4H-silicon carbide, Be dopant on a Si site, 4H host, spin-1 center with charge 0 at the hexagonal silicon site, roughly Cs symmetric | r²SCAN on HSE06 geometries (remark: such values missed their lab check; not corrected for spin contamination) | D_SS: 1796 MHz | magnitude of the transverse zero-field splitting from dipolar spin-spin coupling alone: 284 MHz
diamond (carbon), Zn substitutional, q = +1, S = 3/2, approximately T_d symmetry | PBEsol on HSE06 geometries (remark: such values missed their lab check; not corrected for spin contamination; values under 150 MHz may be the supercell's) | D_SS: 0.00 MHz | magnitude of the transverse zero-field splitting from dipolar spin-spin coupling alone: 0.00 MHz
diamond cubic Si (Fd-3m), Bi on Si's site next to a vacancy of Si, charge +1, spin 1, about Cs symmetry | DD-PBE0 on HSE06 geometries (remark: such values missed their lab check; the ground state is unsure; not corrected for spin contamination; values under 150 MHz may be the supercell's) | D_SS: -411 MHz | magnitude of the transverse zero-field splitting from dipolar spin-spin coupling alone: 55 MHz
monoclinic hafnium oxide, C dopant on an O site adjacent to a Ca dopant on a Hf site, 0 charge state, total spin 1, O site with 3 bonds to Hf averaging 2.08 Å, approximate point group C1 | HSE06 hybrid DFT (remark: such values missed their lab check; not corrected for spin contamination) | D_SS: 17224 MHz | magnitude of the transverse zero-field splitting from dipolar spin-spin coupling alone: 164 MHz
sapphire (alumina), Mg dopant on an Al site adjacent to a N dopant on an O site, q = 0, S = 1, approximate C1 symmetry | DD-PBE0 on HSE06 geometries (remark: such values missed their lab check; not corrected for spin contamination) | D_SS: 44389 MHz | magnitude of the transverse zero-field splitting from dipolar spin-spin coupling alone: 389 MHz